Computed values

RPBE on r²SCAN+rVV10 geometries predicts that single Ca atom on freestanding 1H-MoS2 monolayer with an S divacancy formed by removing the top and bottom S atoms of one column (remark: the same calculation in r2SCAN+rVV10 missed its lab check) has a binding energy at the most stable site, relative to the free atom (positive = bound) of 2.83 eV, a transition-state energy relative to the isolated atom, for passage through the sheet of 3.38 eV, an energy at the most stable site relative to an adatom on the pristine sheet of -2.08 eV and an energy of the penetration transition state referenced to the adatom on the pristine sheet of 4.13 eV.
RPBE on r²SCAN+rVV10 geometries predicts that one Ca atom on suspended single-layer 1H-WS2 with two adjacent S2 double vacancies, each an empty column (remark: the same calculation in r2SCAN+rVV10 missed its lab check) has a binding energy at the most stable site, relative to the free atom (positive = bound) of 2.95 eV, a transition-state energy relative to the isolated atom, for passage through the sheet of 1.75 eV, an energy at the most stable site relative to an adatom on the pristine sheet of -2.70 eV and an energy of the penetration transition state referenced to the adatom on the pristine sheet of 2.00 eV.
PBEsol on rescaled r²SCAN geometries gives the Al-F pair (Al on Mo's site and F off-centre on a vacant Mo site) in Mo in Im-3m (108-site supercell, 3.33 Å apart, on lattice sites 2.73 Å apart, sharing 1 host neighbour, F beside 5 Mo) (remark: the same calculation in r2SCAN missed its lab check on indium's pairs in Cu and Ag; may include binding to the vacancy beside F; may not be converged with the k-mesh) a binding energy E_b (positive values indicate an attractive interaction) of 0.063 eV.
DFT-r2SCAN predicts that the Mo-C pair (Mo on Cu's site and interstitial C) in copper in #225 (supercell size: 108 sites) (remark: not checked against measurements) has a binding energy of the lowest-energy configuration found (positive = attractive) of 1.282 eV.